1. orthorhombic In2NiCa (space group #63), (130) surface, spin-unpolarized: r2SCAN workfunction 3.67 eV